First-principles data

BaCa2Se3 (P-3m1), at 600 K | r²SCAN+rVV10 | phonon frequency below which 50% of the heat is carried 61 1/cm | phonon frequency below which 90% of the heat is carried 119 1/cm
alpha-PbO2 | r²SCAN + spin-orbit coupling (remark: The undoped crystal's own electrons and holes change the coefficient by 10 μV/K or more up to 10²¹ per cm³ at 300 K, up to 10²¹ at 600 K and up to 10²¹ at 900 K, and the second set's often at heavier doping and lower temperature too. Those values, of which some even have their sign reversed, hang on the overlap, and on giving electrons and holes the same relaxation time. r2SCAN can close a real gap) | intrinsic electrical conductivity in the c direction divided by the relaxation time at 300 K 3.0 ×10¹⁸ per Ω m s | intrinsic electrical conductivity in the c direction divided by the relaxation time at 600 K 8.0 ×10¹⁸ per Ω m s | intrinsic electrical conductivity in the c direction divided by the relaxation time at 900 K 14 ×10¹⁸ per Ω m s
Mn2ZrF8·6H2O (C2/c) | r²SCAN+U+rVV10 and HSE06 | strongest infrared line wavenumber 3312 1/cm | integrated intensity of the strongest infrared absorption band 4409 km/mol | sum of IR intensities 24487 km/mol | maximum polar LO phonon wavenumber 3508 1/cm
FeP3 (P-1) | r²SCAN + spin-orbit coupling (remark: The undoped crystal's own electrons and holes change the coefficient by 10 μV/K or more up to 10¹⁸ per cm³ at 600 K and up to 10¹⁹ at 900 K, and the second set's often at heavier doping and lower temperature too. Those values, of which some even have their sign reversed, hang on the gap, and on giving electrons and holes the same relaxation time. r2SCAN usually makes a gap too narrow) | Seebeck coefficient along the maximum-conductivity direction at zero doping and T = 600 K -99 μV K⁻¹ | Seebeck coefficient along the maximum-conductivity direction at zero doping and T = 900 K -94 μV K⁻¹ | Seebeck coefficient S of the undoped material at 600 K along the axis of second-highest conductivity -383 μV K⁻¹ | Seebeck coefficient S of the undoped material at 900 K along the axis of second-highest conductivity -221 μV K⁻¹ | thermopower S at 600 K (undoped, direction of third-highest electrical conductivity) -271 μV K⁻¹ | thermopower S at 900 K (undoped, direction of third-highest electrical conductivity) -61 μV K⁻¹